Calculated properties

With PBEsol, we obtain for H6InGaN2F6 in Cm (+2% biaxial strain in the (001) plane, other dimensions held) an elastic strain energy of 1.319 meV/atom and an average of the two in-plane principal stresses (tension taken as positive) of 1.737 GPa.

With PET-OMat-S (machine-learned potential), we obtain for PdCo2CrN in P4/mmm (+0.8% uniaxial strain along [001]) an elastic strain energy of 0.542 meV/atom and a uniaxial normal stress (compression negative) of 1.857 GPa.

Calculations on hafnium(IV) chloride in P2/c (+2% biaxial strain in the (001) plane) with rVV10 yield an elastic strain energy of 1.193 meV/atom and an average of the two in-plane principal stresses (tension taken as positive) of 0.480 GPa.

With vdW-DF2, we obtain for Cu2ZnGeSe4 in Pmn21 (-0.8% biaxial strain in the (100) plane) an elastic strain energy of 0.917 meV/atom and an average of the two in-plane principal stresses (tension taken as positive) of -0.714 GPa.